First-principles data

When a gallium–oxygen divacancy in β-Ga2O3 (#12) (charge 0, spin 1/2, on the Ga site with 4 O at a mean 1.84 Å and the O site with 3 Ga at a mean 1.91 Å, about Cs symmetry, nucleus: Ga with 4 O at 1.81 to 1.89 Å, 3.29 Å from the atom with the most spin, mean of 2 alike) is calculated with PBEsol on HSE06 geometries, the quadrupole coupling eQVzz/h of ⁶⁹Ga is 17.3 MHz and the net spin on the atom (in its Voronoi cell) is -0.001 electrons. When F on N's site next to a vacancy of Ga in wurtzite GaN (P63mc) (charge +2, spin 3/2, about Cs symmetry, nucleus: Ga with 4 N at 1.93 to 1.94 Å, 1.94 Å from the atom with the most spin, mean of 2 alike) is calculated with PBEsol on HSE06 geometries (remark: a state with opposed spins is lower; the ground state is unsure), the quadrupole coupling eQVzz/h of ⁶⁹Ga is 6.19 MHz and the net spin on the atom (in its Voronoi cell) is 0.001 electrons. When an In vacancy paired with an interstitial H atom in indium gallium zinc oxide InGaZnO4 (#10) (Ga and Zn ordered in rows, charge -1, spin 1/2, on the In site with 6 O at a mean 2.19 Å, about Cs symmetry, nucleus: Ga with 5 O at 1.87 to 2.17 Å, 3.7 Å from the atom with the most spin, mean of 2 alike) is calculated with DD-PBE0 on HSE06 geometries, the quadrupole coupling eQVzz/h of ⁶⁹Ga is 10.3 MHz and the net spin on the atom (in its Voronoi cell) is -0.001 electrons.